Computed values

monoclinic Sr₃PdIrO₆ (110) surface in No. 15, Pd termination above O, from the bulk band edges by HSE => ionization potential 4.42 eV
ZrVP in Pnma, (210) surface, ending in P over Zr by r²SCAN => tensile surface stress τ averaged over in-plane directions 1.5 N/m
monoclinic ZrS₃ (zirconium trisulphide) in No. 11 by r2SCAN+rVV10 => layer thickness between outermost atomic planes 5.91 Å, monolayer strain on release from the crystal 0.0 %, centre-to-centre layer separation in the crystal 8.94 Å, distance of closest approach between atoms of different layers 3.63 Å
rhombohedral InP₃ (indium triphosphide) in No. 166, (0001) surface, In termination above 3 P by r²SCAN => WF 5.31 eV
α-Ga₄GeO₈ in No. 12, Al incorporated on the Ge sublattice by r2SCAN with HSE06 band edges => unpaired electron number in the q = +1 state 0.00, unpaired electron number in the q = 0 state 1, unpaired electron number in the q = -1 state 0.00
CaB2O(OH)6·2H2O in P-1, (001) surface, ending in H over OH by r2SCAN+rVV10 => occupied surface-state energy referenced to the valence band top 0.11 eV, E_CBM − E_SS (lowest unoccupied surface state) 0.49 eV, tensile surface stress τ averaged over in-plane directions 0.3 N/m
tetragonal LaZnSbO (101) surface in No. 129, La termination above ZnO by r²SCAN => occupied surface-state energy referenced to the valence band top 0.17 eV, tensile surface stress τ averaged over in-plane directions 0.2 N/m
tetragonal Sr₂Pt₄Al₃Sn (001) surface in No. 115, half a plane of Sr termination above Al by r²SCAN => WF 2.47 eV
tetragonal PrIrIn₅ (112) surface in No. 123, 2 In termination above PrIrIn by r²SCAN => tensile surface stress τ averaged over in-plane directions 1.7 N/m
delafossite copper indium oxide (011̄2) surface in No. 166, O termination above CuIn by r²SCAN => surface relaxation Δz of the outer O atoms (relative to the slab center, outward positive) -0.04 Å
orthorhombic ordered MgSn₀.₅Ge₀.₅N₂ in No. 31, Ni incorporated on the Sn sublattice, in equilibrium with the phases into which the crystal would decompose by r2SCAN with HSE06 band edges => formation energy in the +2 charge state with the Fermi level at the valence band maximum 2.58 eV, formation energy in the +1 charge state with the Fermi level at the valence band maximum 2.90 eV, formation energy in the 0 charge state with the Fermi level at the valence band maximum 3.55 eV, formation energy in the -1 charge state with the Fermi level at the valence band maximum 5.00 eV, formation energy in the -2 charge state with the Fermi level at the valence band maximum 8.02 eV
baddeleyite (zirconium oxide), Ca incorporated on the Zr sublattice paired with Cl incorporated on the O sublattice by HSE (remark: the host may rearrange around Ca_Zr–Cl_O(+1)) => net spin magnetic moment m_s at defect charge +1 0 μ_B
BaAl(BO3)F2 in P-62c, B vacancy by r2SCAN with HSE06 band edges => ZPL (e⁻ capture at q = -1) 4.18 eV, relaxation energy for electron capture in charge state -1 4.26 eV, mean phonon energy ħω for electron capture at q = -1 82 meV, configuration-coordinate crossing-point barrier for electron capture by the -1 charge state 0.00 eV
tetragonal GaCrTaO₆ (100) surface in No. 102, 3 O termination above GaCrTa, from the bulk band edges by HSE => ionization potential 7.50 eV
tetragonal YNi₄As₂ in No. 136, Ir at infinite dilution by r²SCAN (remark: it replaces Ni) => ΔH_soln (at solute saturation) 0.21 eV, volume change 4.9 Å³ per solute atom
cubic Mg₆ZrO₈ (100) surface in No. 225, O termination above Mg₄O₂, from the bulk band edges by HSE => ionization potential 6.45 eV
C54 titanium digermanide in No. 70, Au at infinite dilution by r²SCAN (remark: it replaces Ge) => ΔH_soln (at solute saturation) 0.88 eV, volume change 6.0 Å³ per solute atom
tetragonal BeCdSn₂As₄ in No. 82, Cd vacancy, in the growth that favours it most by r2SCAN+rVV10 with HSE06 band edges (remark: further charges may be stable) => E_form (E_F at midgap) 1.62 eV
monoclinic hafnium dioxide in No. 14, Lu incorporated on the Hf sublattice paired with Lu incorporated on the Hf sublattice by HSE (remark: the host may rearrange around Lu_Hf–Lu_Hf(+1); a lower state of Lu_Hf–Lu_Hf(+1) may be missing) => net spin magnetic moment m_s at defect charge +1 1 μ_B
cubic SnS₂ (stannic sulfide) in No. 227, (100) surface, SnS₂ termination above SnS₂, from the bulk band edges by r²SCAN => electron affinity (EA) 5.23 eV [measured: SnS2 (P-3m1): electron affinity = 4.2 eV]
RbAlSiO4 in Pna21, Rb vacancy by r2SCAN with HSE06 band edges (remark: further charges may be stable) => unpaired electron number in the q = 0 state 1, unpaired electron number in the q = -1 state 0.00
trigonal Mg₂CdO₃ in No. 164, interstitial Cd, in the growth that favours it most by r2SCAN with HSE06 band edges => E_form (E_F at midgap) 6.20 eV
tetragonal CePdGa₆ (001) surface in No. 123, half a plane of Ce termination above Ga by r²SCAN => WF 3.44 eV
orthorhombic lanthanum orthochromite by r2SCAN+U => net magnetization 0.00 Bohr magnetons per atom